Q: What does r2SCAN give for the (100) surface of Cu2AlTeSe2 in Cmc21 (11.8 Å film)?
A: The workfunction is 5.57 eV.